{"formula": "initially bare Si(111), with adatoms and rest atoms (2×2), then modified (added H: 15.6 per nm²)", "case": "recoil ejection of SiH3 from the surface, T = 0 K, supercell area 1.54 nm², outward normal recoil of the whole SiH3 species, with its Si atom 0.73 Å deeper than the topmost atom and 1 Si–Si bond to the surface", "xc": "r²SCAN molecular dynamics", "remark": "not checked against measurements", "outward E_kin of SiH3 after escape (estimate for 3.928 eV recoil) [eV]": 0.02, "outward E_kin of SiH3 after escape (estimate for 4.48 eV recoil) [eV]": 0.84}